Calculated properties

Compound & Symmetry & Case & Theory & Result & experimental value \\
\hline
ordered Sn0.25Ge0.75 & C2, no. 5 & - & r²SCAN & lattice constant a 13.17 Å; lattice constant b 5.898 Å; lattice constant c 8.363 Å; density 5.437 g/cm³; mean distance to the nearest neighbour 2.511 Å; β of the conventional cell 108.3 ° & - \\
WTiSn2S8 & C2/m, no. 12 & - & r²SCAN & lattice constant a 12.50 Å; lattice constant b 7.461 Å; lattice constant c 6.918 Å & - \\
hexagonal YH3O3 & P63/m & Sr substituting for Y, 1 in 4 & r²SCAN & lattice constant a 6.349 Å; lattice constant c 3.588 Å; mean distance from the doped site to its 15 nearest neighbours 2.690 Å; change in volume per atom 4.293 % & - \\
Ga2Al5N7 & C2/m, no. 12 & O_N defect (next to 5 Al and 1 Ga), doped with 7.14% oxygen & r²SCAN & lattice constant a 9.215 Å; lattice constant b 4.093 Å; lattice constant c 6.570 Å; mean distance from the doped site to its 6 nearest neighbours 2.129 Å; change in volume per atom 2.176 % & - \\
ilmenite-type ZnSiO3 & - & - & r²SCAN & lattice constant a 4.748 Å; lattice constant c 13.77 Å & a = 4.746, c = 13.757 Å (ilmenite) \\
NaBi2 & Fd-3m & K substituting for Na, 12.5% K & r²SCAN & lattice constant a 9.349 Å & - \\
8H-ZnS & - & Ir_Zn defect (site 4 of 4), 1/24 substitution & HSE06 & lattice constant a 3.837 Å; lattice constant c 25.09 Å; mean distance from the doped site to its 4 nearest neighbours 2.372 Å; change in volume per atom 0.169 % & - \\
Ti3WAl2C2 & P3m1 & - & r²SCAN & lattice constant a 3.028 Å; lattice constant c 13.65 Å & - \\
Hf4Ti3C2N5 & R3m, no. 160 & - & PBEsol & lattice constant a 3.131 Å; lattice constant c 53.24 Å & - \\
WC-type NbN & P-6m2 & Pd substituting for Nb, 1 in 18 & r²SCAN & lattice constant a 2.961 Å; lattice constant c 2.867 Å; mean distance from the doped site to its 6 nearest neighbours 2.388 Å; change in volume per atom 0.222 % & - \\
monoclinic ZrO2 & P21/c, no. 14 & Ni_Zr defect, 1/8 substitution & HSE06 & lattice constant a 5.120 Å; lattice constant b 5.091 Å; lattice constant c 5.312 Å; mean distance from the doped site to its 7 nearest neighbours 2.081 Å; change in volume per atom -2.637 % & - \\
NaCl-type SnTe & - & Se_Sn defect, 1/16 substitution & r²SCAN & lattice constant a 6.345 Å; mean distance from the doped site to its 6 nearest neighbours 3.202 Å; change in volume per atom -1.179 % & - \\